r2SCAN run on RbTl(CO3)2 [C2/c] finished: calculated minimum vertical band gap in the presence of SOC = 2.51 eV
r²SCAN+rVV10 run on LaAsTe [P4/nmm] finished: ε″ (interband, 3 eV) = 7.0, ε″ (interband, 5 eV) = 8.9
r²SCAN+U shifted to the HSE06 gap run on PbMo(BO₃)₂ [R-3] finished: n_o(589 nm) = 2.20, RI at 589 nm (along c) = 2.11
r2SCAN run on LaCuAl₄ [Cmcm] finished: ε″ (interband, 0.5 eV) = 70, ε″ (interband, 0.75 eV) = 56, ε″ (interband, 1 eV) = 44, ε″ (interband, 1.25 eV) = 41, ε″ (interband, 1.5 eV) = 32, ε″ (interband, 2 eV) = 31
r²SCAN + spin-orbit coupling run on Lu₂SeS₂ [Immm] finished: valence-band Δ_SO = 0.24 eV, valence-band spin splitting = 0.00 meV, valence-band spin-splitting coefficient α = 0.00 eV Å, conduction-band spin splitting = 0.00 meV, coefficient α of the linear-in-k spin splitting in the conduction band = 0.00 eV Å
r2SCAN run on Ba3InHf2O9 [P-3m1] finished: maximum ρλ over the transport axes = 43.3 ×10⁻¹⁶ Ω m², degree of transport spin polarisation = -100 %
r2SCAN run on SrTl [Pm-3m] finished: ε″ (interband, 3 eV) = 4.5, ε″ (interband, 5 eV) = 4.7
r²SCAN+rVV10 run on CsMo₆Te₇ [R-3] finished: shear modulus μ = 12.7 GPa, E = 34.0 GPa, Poisson coefficient = 0.34, D_calc = 6.80 g/cm3, inverse volume compressibility = 32.2 GPa, universal anisotropy index A^U = 4.0
r2SCAN run on Ag₅Au₄Al [P-1] finished: volume per atom = 17.1 Å^3/atom
r2SCAN run on SrIrZnGa2 [P4/mmm] finished: density of states at the Fermi level = 0.58 per eV per atom
r2SCAN run on MnC4N6 [Pnnm] finished: avg. Bader vol. (Mn) = 10.1 Å^3, avg. Bader vol. (C) = 7.8 Å^3, avg. Bader vol. (N) = 19.6 Å^3
r²SCAN shifted to the HSE06 gap + spin-orbit coupling run on PbCu₂SiS₄ [P3₂21] finished: n_o(589 nm) = 3.15, RI at 589 nm (along c) = 3.24
r²SCAN+rVV10 run on Te [R-3] finished: avg. Bader vol. (Te) = 34.6 Å^3
r²SCAN+rVV10 run on Pb₄Sb₆S₁₃ [C2/m] finished: CBM effective mass = 0.43 m0
r2SCAN run on ScPd₅Zn₂ [I4/mmm] finished: calculated band gap = 0.00 eV
r2SCAN run on MgBeSe₂ [I-42d] finished: bulk/shear modulus ratio = 2.08, longitudinal speed of sound = 5.25 km/s, transverse speed of sound = 2.84 km/s, mean acoustic wave velocity = 3.17 km/s, Debye temperature θ_D = 341 K, glass limit of κ_lat = 0.79 W m-1 K-1
r²SCAN+rVV10 run on santite (KB₅O₆(OH)₄·2H₂O) finished: stiffness coefficient c44 = 10.6 GPa, stiffness coefficient c55 = 5.0 GPa, stiffness coefficient c66 = 7.6 GPa
r2SCAN run on Li₃TcO₄ [Pmmn] finished: maximum integrated spin magnetization within an atomic sphere = 0.89 μB
r²SCAN+rVV10 run on RbNaThBr₆ [P-31c] finished: calculated minimum vertical band gap in the presence of SOC = 4.39 eV
r2SCAN run on Ba₂ZnGe₂O₇ [P-42₁m] finished: avg. Bader vol. (Ba) = 24.8 Å^3, avg. Bader vol. (Zn) = 11.2 Å^3, avg. Bader vol. (Ge) = 8.4 Å^3, avg. Bader vol. (O) = 16.6 Å^3
r2SCAN run on Ta₂Mo₉ [C2/m] finished: tantalum 5d occupation number per atom = 3.9, centroid of the occupied Ta 5d PDOS (E_F = 0) = -2.55 eV, molybdenum 4d occupation number per atom = 5.2, centroid of the occupied Mo 4d PDOS (E_F = 0) = -2.71 eV
HSE06 run on Ba2CuP2 [C2/m] finished: calculated minimum direct band gap = 0.32 eV, calculated E_gap with SO coupling = 0.32 eV, calculated minimum vertical band gap in the presence of SOC = 0.32 eV
r²SCAN+U run on CaInCr2O8 [I-4m2] finished: E above hull = 101 meV per atom, D_calc = 4.14 g/cm3
r2SCAN run on ZrMnGe [P-62m] finished: volume per atom = 17.2 Å^3/atom
r2SCAN run on Ba₁₂Ga₆Al [C2/m] finished: magnetization M = 0.01 μB/atom
r2SCAN run on CaAg₄Ga₂ [P4₂/mnm] finished: density of states at the Fermi level = 0.36 per eV per atom
r²SCAN+rVV10 run on Na₂PuTe₃ [C2/m] finished: magnitude of the Pu spin magnetic moment with spin-orbit coupling = 4.30 μB, magnitude of the Te spin magnetic moment with spin-orbit coupling = 0.12 μB
r²SCAN+U run on CrZrF6 [I4/mmm] finished: electric field gradient V_zz at Cr = -8.83 ×10²¹ V/m², Cr quadrupolar asymmetry parameter η_Q = 0.00, Cr quadrupolar coupling constant C_Q (absolute value) = 32.0 MHz, maximum chromium nuclear quadrupole resonance (NQR) frequency = 16.0 MHz, electric field gradient V_zz at Zr = -7.25 ×10²¹ V/m², Zr quadrupolar asymmetry parameter η_Q = 0.00
HSE06 run on Ac₃Cu₂GaO₉ [P-3m1] finished: calculated minimum direct band gap = 1.69 eV, calculated E_gap with SO coupling = 1.63 eV
r²SCAN+U run on Tl₂NpO₂F₄ [C2/m] finished: magnitude of the Np spin magnetic moment with spin-orbit coupling = 0.75 μB, net spin moment μ_S from a spin-orbit calculation = 0.93 μB per formula unit
r²SCAN + spin-orbit coupling run on KCa₂AtO₆ [R3] finished: valence-band spin splitting = 0.00 meV, conduction-band spin splitting = 0.00 meV
r2SCAN run on AgRhTeO₆ [P-31c] finished: density of states at the Fermi level = 0.48 per eV per atom